Calculated properties

Compound	Symmetry	System	Method	Remark	Result
F1 O1 Y1	P21/c, No. 14	carbon atom occupying an oxygen lattice site (C_{O})	HSE06	further charges may be stable	trap level Et − Ev (0/-1) 3.64 eV; trap depth Ec − Et (0/-1) 3.02 eV; trap level Et − Ev (-1/-2) 4.47 eV; trap depth Ec − Et (-1/-2) 2.19 eV
ordered Sr0.25Ca0.75Te	Cmmm, No. 65	tellurium vacancy (V_{Te}), lattice site 4i, frac. coords [0, 0.25, 0]	HSE06	further charges may be stable	trap level Et − Ev (+2/+1) 1.19 eV; trap depth Ec − Et (+2/+1) 1.12 eV; trap level Et − Ev (+1/0) 1.96 eV; trap depth Ec − Et (+1/0) 0.35 eV
α′-Ga2S3	Cc, No. 9	gallium self-interstitial (Ga_{i})	r²SCAN with HSE06 band edges	further charges may be stable	trap level Et − Ev (-1/-3) 2.94 eV; trap depth Ec − Et (-1/-3) 0.00 eV
ordered Hf0.5Zr0.5O2	Pc, No. 7	yttrium-yttrium pair (Y_{Zr}–Y_{Zr}), ordered arrangement of the alloy atoms	HSE06	the host may rearrange around Y_Zr–Y_Zr(+1)	trap level Et − Ev (+1/0) 0.59 eV; trap depth Ec − Et (+1/0) 5.00 eV
H1 Li1 O3 P1 Tl1	C2, No. 5	sulfur atom occupying an oxygen lattice site (S_{O}), 4c site (0.15, 0.56, 0.59)	r²SCAN+rVV10 with HSE06 band edges	further charges may be stable	trap level Et − Ev (+1/0) 1.22 eV; trap depth Ec − Et (+1/0) 3.92 eV
cubic Y2O3	Ia-3	N on O's site next to Si on Y's site	r2SCAN	N_O–Si_Y(+5) has rearranged away from the named sites; N_O–Si_Y(+5) may not be converged	trap level Et − Ev (+5/+4) -0.23 eV
ordered Hg0.5Cd0.5Te	P-4m2, No. 115	tellurium-on-mercury antisite defect (Te_{Hg})	HSE06	further charges may be stable	trap level Et − Ev (+2/+1) 0.17 eV; trap depth Ec − Et (+2/+1) 0.55 eV; trap level Et − Ev (+1/0) 0.30 eV; trap depth Ec − Et (+1/0) 0.42 eV
B1 O2 Se1 Y1	Cmc21, No. 36	yttrium vacancy (V_{Y})	r²SCAN with HSE06 band edges	-	trap level Et − Ev (-2/-3) 1.88 eV; trap depth Ec − Et (-2/-3) 1.40 eV
Ba2YTaO6	I4/m	K on Ba's site	HSE06	-	trap level Et − Ev (+1/-1) 0.54 eV; trap depth Ec − Et (+1/-1) 4.52 eV
hafnon (HfSiO4)	-	aluminum-nitrogen pair (Al_{Si}–N_{O})	r2SCAN	Al_Si–N_O(+4) has rearranged away from the named sites	trap level Et − Ev (+4/+3) 0.31 eV
Ag2 Er1 Se4 Tb1	Cmm2, No. 35	zirconium atom occupying a terbium lattice site (Zr_{Tb})	r²SCAN with HSE06 band edges	further charges may be stable; 4f levels left out	trap level Et − Ev (+1/0) 1.20 eV; trap depth Ec − Et (+1/0) 0.62 eV
akimotoite (MgSiO3)	R-3, No. 148	hydrogen interstitial defect (H_{i})	r²SCAN with HSE06 band edges	-	trap level Et − Ev (+1/-1) 5.89 eV; trap depth Ec − Et (+1/-1) 2.25 eV
Be1 Hg1 S2	I-42d, No. 122	nickel atom occupying a mercury lattice site (Ni_{Hg})	HSE06	-	trap level Et − Ev (0/-1) 1.91 eV; trap depth Ec − Et (0/-1) 0.58 eV
monoclinic GaAlO3	-	magnesium atom occupying an aluminum lattice site (Mg_{Al})	HSE06	further charges may be stable	trap level Et − Ev (0/-1) 0.65 eV; trap depth Ec − Et (0/-1) 4.53 eV
Al5 Bi3 O12	Ia-3d, No. 230	hydrogen interstitial defect (H_{i})	HSE06	-	trap level Et − Ev (+1/-1) 2.94 eV; trap depth Ec − Et (+1/-1) 1.42 eV
ordered Al2CSe0.5S0.5	I-4, No. 82	nitrogen atom occupying a sulfur lattice site (N_{S})	r²SCAN with HSE06 band edges	further charges may be stable	trap level Et − Ev (0/-1) 0.47 eV; trap depth Ec − Et (0/-1) 1.82 eV